Calculated properties

isolated Cu adatom on Cu(100) with 0.25 ML of Si substituted into the surface layer | transition-state theory on RPBE with r²SCAN+rVV10's prefactor (remark: not checked against measurements; the added element's arrangement is assumed) | Γ_hop per path in the easiest direction at 25 °C 1.1 s⁻¹ | Γ_hop per path in the easiest direction at 100 °C 380 s⁻¹ | Γ_hop per path in the easiest direction at 250 °C 290000 s⁻¹ | Γ_hop per path in the easiest direction at 400 °C 1.2e+07 s⁻¹
single Cu adatom on Ru(0001) with Co in a quarter of its top layer | transition-state theory on r²SCAN+rVV10 with PBEsol's prefactor (remark: not checked against measurements; the added element's arrangement is assumed; only a scale, as the barrier is under 3 kT) | Γ_hop per path in the easiest direction at 250 °C 1.2e+11 s⁻¹ | Γ_hop per path in the easiest direction at 400 °C 2.2e+11 s⁻¹